First-principles data

Q: What does DFT-r2SCAN give for tetragonal Fe4Pt5 (110) (I4/mmm) (film 11.4 angstroms in thickness)?
A: The workfunction is 4.77 eV.

Q: What does DFT-HSE06 give for a neutral vacancy on the N sublattice (V_N) (site 1 of 2) in trigonal TaWN (P31m) (periodic cell with 27 atoms)?
A: The average DOS within approximately ±0.4 eV of the Fermi level is 0.356 states/eV per atom.

Q: What does DFT-HSE06 give for an Al substitutional on Ga (Al_Ga) in hexagonal Hf5GaSb3 (P6_3/mcm) (1 of 4 replaced)?
A: The average DOS within approximately ±0.4 eV of the Fermi level is 0.330 states/eV per atom.

Q: What does SOGGA give for hexagonal Mg3RuPd2Ge3 (P-62m)?
A: The average DOS within approximately ±0.4 eV of the Fermi level is 0.427 states/eV per atom.